| Formula | Symmetry | Theory | Remark | Voigt–Reuss–Hill shear modulus [GPa] | Aggregate Young's modulus Y (VRH) [GPa] | Stiffness matrix element C11 [GPa] | Stiffness matrix element C12 [GPa] | Stiffness matrix element C13 [GPa] | Stiffness matrix element C33 [GPa] |
|---|---|---|---|---|---|---|---|---|---|
| HfReSe3Te | P3m1 | r²SCAN+rVV10 | doubtful | 23.37 | 55.06 | 96.31 | 11.15 | 8.19 | 35.99 |